{"compound": "thermal ALD Ir on Ir(111), pulse sequence Ir(CH2CHCH2)(CO)3 → HI → H2", "system": "doses: 10 Pa for 2 s then 100 Pa for 10 s then 100 Pa for 10 s, with 5 s purges", "method": "a mean-field microkinetic model on rev-vdW-DF2 (worse than guessing on published processes)", "remark": "this model missed its lab check; the model has no sink for the precursor's carbon, so any that stays limits growth; by-products leave only because the model's crowding weakens their binding; self-limited growth, with solid C favoured; growth that counts as self-limited may still rise with the dose", "net Ir deposition per ALD cycle at 200 °C [atoms/nm²]": 7.3}